[PBE] Mo2S2Sb (P21/m, no. 11): d_min(Mo–first shell) = 2.359 Å, distance from molybdenum to the furthest atom in its first coordination sphere = 2.907 Å
[PBE+D3(BJ)] W3MoS2Se6 (P3m1): lattice constant a = 3.247 Å, c = 25.22 Å, ρ = 8.548 g/cm³, average nearest-neighbour interatomic distance = 2.493 Å, d_min(Mo–first shell) = 2.413 Å, distance from molybdenum to the furthest atom in its first coordination sphere = 2.529 Å
[PBEsol] ScIn2AlO6 (scandium indium aluminum oxide) (R3, no. 146), R3-ordered, unlike-pair fraction 46%: cell volume per atom = 11.3 Å^3/atom
[PBEsol] HfZrTiN3 (hafnium zirconium titanium nitride) (Imm2, no. 44): cell volume per atom = 10.9 Å^3/atom
[PET-MAD-S 1.6 (machine-learned potential)] KLiHI (P4mm), +3% biaxial strain in the (100) plane: total energy per atom referenced to zero strain = 5.947 meV per atom, mean biaxial stress (tension positive) = 1.074 GPa
[PBE] Ti2IrPdSi4 (titanium iridium palladium silicide) (Pm, no. 6), -0.75% uniaxial deformation along [010]: density of states N(E) averaged over approximately E_F ± 0.2 eV = 0.564 states/eV per atom, total energy per atom referenced to zero strain = 0.299 meV per atom, axial stress under uniaxial loading (tensile positive) = -0.783 GPa
[PBE] KNaO (potassium sodium oxide) (F-43m, no. 216), under an applied pressure of 15 GPa: computed smallest valence-to-conduction band gap at the same k-point = 3.186 eV
[PBE] C2N2Ta3W (Cm, no. 8), +1.2% (100) biaxial strain: computed band gap E_g = 0.00 eV
[PBE] Ge2Ru3Si2Zr (Pm, no. 6), keeping the ZrPt3Si2Ge2 lattice: computed band gap E_g = 0.00 eV
[PBE] ScTi3N4 (scandium titanium nitride) (Cmmm, no. 65) (remark: doubtful: it includes the strain energy of another functional's geometry): formation energy per atom = -1.79 eV atom⁻¹
[MACE-MPA-0 (machine-learned potential)] CHfN4W4 (R3m, no. 160): formation energy per atom = -0.34 eV atom⁻¹
[PBE0@PBE] ordered Cd0.5Zn0.5S (P3m1, no. 156): computed smallest valence-to-conduction band gap at the same k-point = 3.007 eV